{"formula": "HfVPt2", "sg": "Imma", "xc": "r2SCAN", "remark": "doubtful: the cell and its end members may not have kept one structure", "energy of mixing from HfPt and VPt in the P4/nmm structure [meV/atom]": 65.62}
{"formula": "HfV3Pt4", "sg": "I4mm", "xc": "PET-OMAD-S (machine-learned potential)", "remark": "doubtful: the cell and its end members may not have kept one structure", "energy of mixing from HfPt and VPt in the P4/nmm structure [meV/atom]": 36.37}